First-principles data

zircon-type ScAsO4 (I41/amd) by a calculation of effective masses (r2SCAN on HSE06's structure, without spin-orbit coupling) => distance from the electrons' edge to the other spin's 0.00 eV, electrons' distance to the next band at their edge 0.88 eV, holes' least distance to the next band, among the states near their edge 0.08 eV, hole mass in the lightest direction 2.11 mₑ, hole mass in the heaviest direction 6.25 mₑ, distance from the holes' edge to the other spin's 0.00 eV
LiZn3Se4 (I-42m), (100) surface by r2SCAN+rVV10 => surface energy 0.32 J/m2